Compound & Symmetry & System & Functional & Remark & Result \\
\hline
an isolated pair of neutral Co and Ag atoms & - & lowest electronic state found, spin-unrestricted & scalar-relativistic Hartree-Fock & unlike r2SCAN's & difference between the numbers of majority- and minority-spin electrons at 1.8 Å 4; difference between the numbers of majority- and minority-spin electrons at 2 Å 4; difference between the numbers of majority- and minority-spin electrons at 2.2 Å 4 \\
clean monoclinic HfO2(-111) & - & ordered monolayer of the thiol C12H26S (R-SH → RS* + H*, R = dodecyl, H* on a surface anion), 2.29 molecules/nm², 1 per cell & rev-vdW-DF2 & this kind of calculation missed its lab check; such changes were mostly too negative & work function shift ΔΦ on coating (vacuum-level step, excluding band bending) -0.84 eV \\
amorphous SiO2 with 4.1 OH/nm² & - & band of the bend of OH bonded to Si (mixed with the Si-O stretch of OH bonded to Si; motion of the slab's own bonds; the higher in wavenumber of 2 such; one mode per cell) at the reacting site before the step O-H* + SiH2I2 → O-SiH2I* + HI, 1.5 nm² surface cell & GGA-PBEsol & such values missed their lab check in r2SCAN+rVV10; one small patch, and a learned potential made the glass; less sure, as it couples to atoms that were held & vibrational frequency in the harmonic approximation 852 cm^-1 \\
Si2N2O & Cmc21 & point defect v_N, charge 0, spin 1/2, about C1 symmetry, nucleus: Si with 1 O at 1.63 Å and 2 N at 1.72 to 1.75 Å, 3.22 Å from the atom with the most spin & PBEsol on HSE06 geometries & a lower, rearranged state exists; the state is in doubt & integrated spin magnetization in the atom's Voronoi volume 0.166 electrons \\
oxygen vacancy near the HfO2/Si(001) interface & - & 4.2 Å into amorphous HfO2 from interface 2, the lower (001) face of Si against HfO2, site bonded to 3 Hf & HISS & one site in one model; one charge is only metastable; the defect moves or rebonds away from this site; not converged with the cell's size; a lower structure may be missing; the same calculation in HSE06 missed its lab check & thermodynamic transition level ε(+2/+1) relative to the Si valence band maximum 2.47 eV; thermodynamic transition level ε(+2/0) relative to the Si valence band maximum 1.81 eV \\
an adlayer of atomic Si on Si-terminated TaSi2(10-12) & - & 1.53 nm² cell & rev-vdW-DF2 & not checked against measurements; the surface itself rearranges; at best metastable in rev-vdW-DF2 & ΔEf per adsorbate at 15.7 nm^-2 vs. SiH4(g) and H2(g), mean -0.11 eV \\
gaseous Ta(OH)4 & - & name: tetrahydroxotantalum & ωB97X-D3(BJ) & - & net atomic charge of tantalum in the Hirshfeld scheme 0.72 e; Hirshfeld (stockholder) charge on each hydroxo group -0.18 e; Hirshfeld spin population on the Ta atom 0.84; sum of the O and H Hirshfeld spin populations in each hydroxo ligand 0.04 \\
inward fluorine diffusion at CoSi2(111) (Si-terminated) & - & 4.0 fluorine adatoms per square nanometer (2 per cell), all left on the surface but the most weakly bound, which moves from its best buried site no deeper than 2.58 Å to its best site 2.58 to 5.16 Å deep & rev-vdW-DF2 + harmonic transition-state theory & not checked against measurements; the thin clean slab is slightly more stable with its upper planes slid; metastable, as a structure with a displaced host atom lies lower; a whole plane shifted sideways, so it may depend on the slab's size; a lower minimum on the outer side makes the barrier from there higher; the saddle leads to a state with a displaced host atom & log₁₀ k (T = 200 °C, k in s⁻¹) 6.2; log₁₀ k (T = 300 °C, k in s⁻¹) 7.3; log₁₀ k (T = 400 °C, k in s⁻¹) 8.1 \\
wurtzite GaN & P63mc & F_N-F_N, charge +2, C1 symmetry, local vibrational mode: the 2nd highest of 2, in a phonon gap & r²SCAN & its lab check passed, but had no case like this & vibrational frequency in the harmonic approximation 352 cm^-1 \\
gaseous Ta(NtBu)(NMe2)3 & - & name: (tert-butylimido)tris(dimethylamido)tantalum & ωB97X-D3(BJ) & - & net atomic charge of tantalum in the Hirshfeld scheme 0.67 e; q_Hirshfeld(NtBu) -0.29 e; Hirshfeld charge per dimethylamido ligand -0.13 e \\
an adlayer of atomic N on Co(0001) & - & 0.85 nm² cell & r2SCAN+rVV10//rev-vdW-DF2 & not checked against measurements & ΔEf per adsorbate at 1.2 nm^-2 vs. N2(g), mean -0.17 eV \\
free pair of neutral calcium and silver atoms & - & lowest-energy state found, classical scattering from the repulsive branch, as a function of c.m. collision energy & scalar-relativistic CCSD(T) & not checked against measurements & cross section for momentum transfer at an energy of 100 eV 4.10 Å²; cross section for momentum transfer at an energy of 300 eV 2.50 Å²; cross section for momentum transfer at an energy of 1000 eV 1.36 Å²; cross section for momentum transfer at an energy of 3000 eV 0.684 Å² \\
amorphous Si3N4 with 4.3 NH2 and 4.3 NH per nm² & - & SiH4 adsorbed, 1.16 nm² cell & ωB97M-V//r2SCAN+rVV10 & not checked against measurements; one patch of a glass that a learned potential made; the slab has a lower form & molecular adsorption energy, E(surface + molecule) − E(surface) − E(molecule) -0.42 eV \\
gas-phase dissociative electron attachment e⁻ + Ni(CO)2(CNMe) → Ni(CO)2 + CNMe⁻ (as loosely held pieces) & - & CNMe: methyl isocyanide & r2SCAN-D4//ωB97X-D3(BJ) & not checked against measurements & thermochemical threshold at 0 K 1.94 eV \\
the aqueous cleavage of the Si-C bond of SiF3-CH3 (a cluster model of a low-k organosilicate) by HF2⁻ & - & 2 further explicit waters, etchant at 1 mol/L, associative path & DLPNO-CCSD(T)/CBS//B3LYP-D4 plus ωB97M-V/SMD solvation & this method missed its lab check & effective activation Gibbs energy at 25 °C (maximum rise above the lowest preceding minimum, reactants included) 127.5 kJ mol⁻¹; per-bond log10 TST rate (rate in s⁻¹) for 1 M etchant at T = 25 °C -9.5 \\
gas-phase ion-pair formation e⁻ + AlMe2(NSi2H6) → AlMe2⁺ + NSi2H6⁻ + e⁻ & - & - & PBE0-D3(BJ)//ωB97X-D3(BJ) & not checked against measurements & thermochemical threshold at 0 K 8.09 eV \\